- ordered Ti<sub>5</sub>Ta<sub>0.5</sub>Nb<sub>0.5</sub> (C2/m): GGA-PBEsol (remark: doubtful: it relaxed to a cell whose proportions differ from the given one's by over 8%) calculated energy gap 0.00 eV
- ordered Sn<sub>0.25</sub>Si<sub>0.75</sub> (Pm), substitutional Pb on the Sn site (site 3 of 3), 1 in 6: HSE density of electronic states g(E) within roughly 0.4 eV on either side of the Fermi level 0.091 states/eV per atom